Relaxed structures from a DFT study of La on Hf's site next to interstitial H in HfSiO4 (I41/amd)

They can include metastable forms, forms that only their symmetry keeps from distorting, and reference structures, such as a clean host or a free molecule. Many lattices were held, and may come from another functional. Learned potentials proposed many of the starting structures, and made any amorphous part.

A supercell with the defect (1 H, 29 Hf, 1 La, 120 O and 30 Si atoms, charge +2, net moment 2 μB), relaxed in HSE06:
181
Lattice="9.8718 3.2906 8.9562 3.2906 -9.8718 -8.9562 -3.2906 9.8718 -8.9562" pbc="T T T"
O -0.021 0.437 -16.839
Si -0.024 1.649 -15.763
O 1.244 -1.574 -15.342
O 1.28 1.629 -14.793
O 3.288 -0.412 -13.794
O -0.333 3.828 -13.22
Si 3.271 -1.617 -12.686
La 0.113 1.469 -12.683
O 2.483 1.7 -12.377
O 2.061 -4.974 -12.297
O 4.831 1.379 -11.9
O 2.067 -1.636 -11.579
O 4.493 -1.614 -11.61
Si 3.272 -4.935 -11.217
Si 3.417 1.61 -11.084
Hf -0.009 4.986 -11.115
O 6.551 0.453 -10.776
O 6.675 2.877 -10.774
O 0.026 2.918 -10.679
O 0.048 0.363 -10.563
O 3.287 -6.141 -10.138
O 3.278 -3.721 -10.133
O 3.335 2.853 -10.069
O 3.211 0.415 -10.038
Hf 3.282 -8.217 -9.739
Hf 3.301 -1.659 -9.684
Si 6.58 1.695 -9.679
Hf 3.294 4.932 -9.689
Si 0.008 1.691 -9.623
O 5.366 -1.632 -9.306
O 5.363 4.924 -9.297
O -1.217 4.986 -9.266
O 1.213 4.977 -9.267
O 1.225 -1.717 -9.224
O 5.36 -4.934 -8.621
O 7.801 1.628 -8.631
O 5.359 1.658 -8.623
O -1.196 8.231 -8.646
O 1.216 1.711 -8.541
Hf 3.287 -4.929 -8.261
Si 6.572 -1.637 -8.215
Hf 3.28 1.653 -8.15
Si 6.574 4.94 -8.205
Si -0.003 4.962 -8.184
O 3.265 -6.985 -7.85
O 3.344 -2.855 -7.803
O 3.298 -0.425 -7.778
O 3.289 3.736 -7.784
O 3.305 6.159 -7.8
O 6.562 -2.859 -7.142
O 6.578 -0.432 -7.127
O 6.553 3.711 -7.14
O -0.031 3.757 -7.095
O 0.006 6.172 -7.103
O 6.554 6.162 -7.134
Hf 6.594 -4.921 -6.735
Si 3.311 -1.642 -6.717
Hf 6.59 1.638 -6.711
Hf -0.003 1.662 -6.686
Si 3.301 4.952 -6.713
Hf 0.035 8.235 -6.733
O 2.071 -4.798 -6.372
O 8.677 1.608 -6.35
O 4.515 -4.956 -6.29
O 4.518 1.649 -6.291
O 2.084 1.658 -6.274
O 2.095 8.233 -6.297
O 4.525 8.207 -6.294
O 8.611 4.904 -5.773
O 8.62 -1.762 -5.648
O 2.099 -1.659 -5.637
O 4.517 -1.636 -5.63
O 2.081 4.952 -5.637
O 4.506 4.952 -5.627
Hf 6.576 -8.223 -5.395
Si 3.272 -4.759 -5.303
Si 9.921 1.498 -5.34
Hf 6.57 -1.66 -5.221
Si 3.305 1.659 -5.212
Hf 6.572 4.906 -5.226
Hf 0.041 4.959 -5.212
Si 3.308 8.227 -5.219
O 6.635 -6.17 -4.861
O 6.563 -3.741 -4.808
O -0.001 0.434 -4.802
O 6.64 0.42 -4.808
O 6.623 2.84 -4.811
O -0.015 2.871 -4.813
O -0.021 7.034 -4.805
O 6.725 7.024 -4.796
O 10.14 0.075 -4.547
H 8.577 6.914 -4.371
O 9.868 -3.783 -4.138
O 3.345 -3.672 -4.131
O 3.308 0.445 -4.138
O 3.3 2.872 -4.138
O 3.28 7.015 -4.136
O 3.343 9.436 -4.135
O 9.836 2.424 -4.039
Si 6.566 -4.976 -3.748
Hf 9.841 -1.798 -3.707
Hf 3.323 -1.606 -3.725
Si 6.624 1.63 -3.719
Si -0.005 1.655 -3.733
Hf 3.279 4.936 -3.73
Si 6.58 8.248 -3.717
O 7.69 4.943 -3.351
O 1.258 -1.652 -3.327
O 7.801 -1.657 -3.312
O 5.383 -1.635 -3.32
O 5.303 4.942 -3.302
O 1.199 4.957 -3.336
O 5.317 -5.03 -2.7
O 7.77 -4.972 -2.65
O 5.392 1.648 -2.663
O 1.214 1.659 -2.665
O 5.361 8.21 -2.652
O 7.82 1.593 -2.605
O 7.795 8.258 -2.626
Hf 3.3 1.661 -2.258
Hf 3.274 8.182 -2.251
Hf 9.864 -4.961 -2.219
Si 6.585 -1.651 -2.231
Si 6.526 4.936 -2.236
Hf 9.879 1.646 -2.064
O 9.861 -0.441 -1.897
O 9.848 -2.875 -1.818
O 3.323 -2.842 -1.821
O 3.318 -0.416 -1.832
O 3.271 3.728 -1.828
O 3.259 6.152 -1.825
O 6.577 -2.879 -1.17
O 6.58 3.72 -1.15
O 6.565 6.151 -1.153
O 6.598 10.299 -1.166
O 6.582 -0.444 -1.145
Si 9.86 -1.632 -0.767
Si 3.317 -1.624 -0.748
Hf 6.572 1.637 -0.743
Si 3.279 4.936 -0.747
Hf 6.573 8.219 -0.745
O 2.072 1.649 -0.365
O 4.511 1.656 -0.385
O 11.073 -4.921 -0.338
O 8.653 1.613 -0.266
O 4.492 8.245 -0.349
O 4.523 -1.647 0.338
O 8.655 -1.609 0.32
O 11.076 -1.622 0.3
O 4.5 4.955 0.324
O 8.65 4.967 0.386
Hf 6.586 -1.645 0.749
Si 3.299 1.653 0.684
Hf 6.579 4.924 0.744
Hf 6.598 11.535 0.692
Si 9.876 1.643 0.803
O 6.591 7.01 1.15
O 6.555 0.426 1.178
O 6.553 2.852 1.171
O 6.539 9.447 1.158
O 3.352 0.434 1.76
O 3.331 2.87 1.761
O 9.867 0.434 1.873
O 9.9 2.872 1.851
Hf 9.866 -1.638 2.22
Si 6.505 8.223 2.21
Si 6.574 1.641 2.251
O 5.366 4.932 2.638
O 7.791 4.914 2.665
O 7.816 1.653 3.306
O 7.761 8.256 3.296
O 5.379 1.638 3.381
Hf 9.918 1.65 3.731
Si 6.57 4.887 3.722
O 9.866 -0.425 4.154
O 6.56 3.685 4.812
Hf 6.731 1.645 5.192
O 8.718 1.623 5.628
O 8.647 4.939 6.3
Si 9.929 1.637 6.712
O 9.893 2.859 7.766
